Calculations on HgFe2O4 (space group Fd-3m) with r2SCAN+rVV10 yield a largest atomic magnetic moment of 3.88 μ_B, a μ_0M_s of 0.00 T and a FM stabilisation energy against the most favourable competing order of -75 meV per magnetic atom. With r2SCAN+U, we obtain for β-Mo₈O₂₃ a largest atomic magnetic moment of 0.08 μ_B, a μ_0M_s of 0.00 T and a FM stabilisation energy against the most favourable competing order of 6 meV per magnetic atom. Calculations on NiMo2O7 (space group P-1) with r2SCAN+U+rVV10 yield a largest atomic magnetic moment of 1.68 μ_B, a μ_0M_s of 0.00 T and a FM stabilisation energy against the most favourable competing order of -8 meV per magnetic atom. With r2SCAN+rVV10, we obtain for Ta3MoS8 (space group Pma2) (remark: the magnetic order is undecided) a largest atomic magnetic moment of 0.19 μ_B, a μ_0M_s of 0.01 T, an absolute spin polarisation at the Fermi level of 8 % and a FM stabilisation energy against the most favourable competing order of -1 meV per magnetic atom.